bare (10-10) face of GaN, F atom (bonded to Ga of the surface; F-surface Ga 1.78 Å) of reacted SF6 (split into F3S (on N), F (on N) and 2 × F (on Ga)), coverage 1.01 × 10¹⁴ cm⁻² | r2SCAN on r2SCAN+rVV10 geometries (remark: other products may be lower) | Bader charge of F (ground state) -0.72 e | Bader charge of F (with the core hole, counting its charge) 0.01 e | adsorbate's gain of Bader electrons with the core hole (which overstates the charge transfer) 0.23